{"formula": "Ru(dmbd)(CO)3 adsorbed on Ru(0001) precovered with 7.5 CO per nm²", "case": "1.59 nm² cell, dmbd: 2,3-dimethylbutadiene", "xc": "r²SCAN+rVV10//rev-vdW-DF2", "remark": "the same calculation in rev-vdW-DF2 missed its lab check on clean surfaces; a ligand is bound by another atom than usual; an adsorbed state may be short-lived", "ΔΔE_ads vs. clean surface (positive = weaker binding) [eV]": 0.45}
{"formula": "HfO2 (polar orthorhombic Pca2₁) doped with Lu on 6.25% of the cation sublattice and charge-balanced by vacancies on 1.56% of O sites", "case": "Hf30Lu2O63 SQS (one configuration), (001) film, in-plane strain +2% biaxial, single domain, long axis labelled 1, polarization axis labelled 3 with its sense taken from the fluorite parent", "xc": "r²SCAN+rVV10", "remark": "not checked against measurements", "piezoelectric stress constant e33 [C/m2]": -1.89, "piezoelectric stress constant e31 [C/m2]": -2.62, "piezoelectric stress constant e32 [C/m2]": -1.65, "piezoelectric stress constant e15 [C/m2]": -0.51, "piezoelectric stress constant e24 [C/m2]": 0.42}
{"formula": "clean bixbyite Y2O3(111) surface", "case": "etch step *OH + *OH → *O + H2O(g) (H2O forming from OH and a neighbouring OH; once the site has reacted with 2 HCl), 1.94 nm² slab model", "xc": "rev-vdW-DF2//r²SCAN+rVV10", "remark": "not checked against measurements; a better way to the gas may need less; the initial surface may have a lower form; the saddle may be that of another motion", "overall activation energy (maximum energy rise from any state to any later state, desorption included) [eV]": 3.26}
{"formula": "gaseous As(OMe)3", "case": "name: trimethoxyarsine", "xc": "G0W0@ωB97X-D3(BJ)//ωB97X-D3(BJ)", "ionisation energy of occupied level 1, counted from the highest, degenerate levels grouped [eV]": 9.9, "ionisation energy of occupied level 2, counted from the highest, degenerate levels grouped [eV]": 10.7, "ionisation energy of occupied level 3, counted from the highest, degenerate levels grouped [eV]": 11.2, "ionisation energy of occupied level 4, counted from the highest, degenerate levels grouped [eV]": 11.7, "ionisation energy of occupied level 5, counted from the highest, degenerate levels grouped [eV]": 12.2, "ionisation energy of occupied level 6, counted from the highest, degenerate levels grouped [eV]": 13.3}
{"formula": "amorphous In-Ga-Zn oxide (In:Ga:Zn = 2:1:1)", "case": "defect-free", "xc": "LAK on r²SCAN geometries", "remark": "such values missed their lab check, which had only other elements; a learned potential made the glass", "mean absolute C_Q(¹¹⁵In), avg. of 8 quenched samples [MHz]": 195, "average absolute indium-115 quadrupole coupling constant C_Q (smallest of 8 quenched samples) [MHz]": 181, "mean absolute ¹¹⁵In quadrupolar coupling constant C_Q (maximum of 8 quenched samples) [MHz]": 207, "1σ configurational spread of the mean ¹¹⁵In quadrupole coupling magnitude C_Q among 8 quenched configurations [MHz]": 9}
{"formula": "amorphous indium-gallium oxide (2:1 In:Ga)", "case": "Ga atom (neighbours O at 1.81, 1.89 and 1.90 Å; H at 1.61 Å; nearest metal In at 3.02 Å; 1.61 Å from the defect) at an O vacancy holding one H (charge 0; as H on metal; the missing O was bonded to 2 In and 2 Ga; nearest metals In at 1.8 Å, Ga at 2.1 Å, In at 2.5 Å, Ga at 2.9 Å and In at 3.0 Å)", "xc": "r2SCAN meta-GGA", "remark": "a learned potential made the glass; it may ionize in a larger cell; this form is never the stable one in HSE06", "s-orbital spin population in the atom's PAW sphere [electrons]": 0.017, "p-electron spin moment of the atom within its PAW sphere [electrons]": 0.029, "d component of the site-projected spin magnetisation (PAW sphere) [electrons]": 0.003}
{"formula": "alpha-Al2O3", "case": "Co(i), charge 0, spin 1/2, about C1 symmetry, nucleus: O with 4 Al at 1.82 to 2.22 Å and 1 Co at 1.97 Å, 1.97 Å from the atom with the most spin", "xc": "HSE06 hybrid DFT", "remark": "this charge is never the stable one", "oxygen-17 hyperfine interaction tensor eigenvalue closest to zero [MHz]": 1.31, "¹⁷O HFC principal value Aii (second largest in magnitude) [MHz]": 6.28, "oxygen-17 hyperfine interaction tensor eigenvalue farthest from zero [MHz]": -9.58, "core spin-polarisation contribution to A_iso(¹⁷O) [MHz]": 0.88}
{"formula": "TiC", "sg": "Fm-3m, cubic", "case": "Cd(Ti), chemical potentials bounded by the elemental phases or spontaneous vacancy formation, competing compounds not considered", "xc": "PBEsol on r²SCAN geometries", "remark": "not checked against measurements", "defect formation energy of dissolved Cd, Ti-rich chemical potentials, bulk Cd reference [eV]": 6.72, "defect formation energy of dissolved Cd, C-rich chemical potentials, bulk Cd reference [eV]": 6.05}